Simulation summary

At the DFT (PBEsol) level, Lu4PN3 in Pm-3m (remark: doubtful) shows an isotropic shear modulus μ (Hill approximation) of 114.4 GPa, an isotropic Young's modulus in the Voigt–Reuss–Hill (VRH) scheme of 268.6 GPa, an elastic stiffness coefficient c$_{11}$ of 315.1 GPa, an elastic stiffness coefficient c$_{12}$ of 48.20 GPa, an elastic stiffness coefficient c$_{44}$ of 103.3 GPa and a Voigt-Reuss-Hill Poisson ratio ν$_{VRH}$ of 0.174. At the PET-OMAD-S (machine-learned potential) level, Ta2CS in R-3m shows an isotropic shear modulus μ (Hill approximation) of 68.01 GPa, an isotropic Young's modulus in the Voigt–Reuss–Hill (VRH) scheme of 183.5 GPa, an elastic stiffness coefficient c$_{11}$ of 305.1 GPa, an elastic stiffness coefficient c$_{12}$ of 105.0 GPa, an elastic stiffness coefficient c$_{13}$ of 184.7 GPa and an elastic stiffness coefficient c$_{33}$ of 282.6 GPa.